1. TaIrCo2 intermetallic in P4/mmm, #123: SevenNet-0 (machine-learned potential) (remark: without LO-TO splitting) highest optical phonon frequency at Γ 186 cm^-1
2. TaSi5C6 in P3m1, #156: PET-OMat-S (machine-learned potential) (remark: without LO-TO splitting) highest optical phonon frequency at Γ 869 cm^-1